r2SCAN shifted to the HSE06 gap run on ordered LiGa0.5Al0.5Se2 [I-4] finished: lowest photon energy with direct absorption coefficient α_dir ≥ 1 μm⁻¹ = 3.69 eV, theoretical blueshift of the absorption onset from the bandgap = 0.09 eV, lowest photon energy with direct absorption coefficient α_dir ≥ 10 μm⁻¹ = 4.08 eV, direct absorption coefficient at 589 nm = 0.00 per μm, limiting efficiency of a 0.5-micrometre-thick solar cell based on the direct absorption spectrum = 0.6 %
r2SCAN shifted to the HSE06 gap run on Li2Pb(OH)6 [P21/c] finished: lowest photon energy with direct absorption coefficient α_dir ≥ 1 μm⁻¹ = 4.52 eV, theoretical blueshift of the absorption onset from the bandgap = 0.33 eV, lowest photon energy with direct absorption coefficient α_dir ≥ 10 μm⁻¹ = 4.91 eV, direct absorption coefficient at 589 nm = 0.00 per μm, limiting efficiency of a 0.5-micrometre-thick solar cell based on the direct absorption spectrum = 0.0 %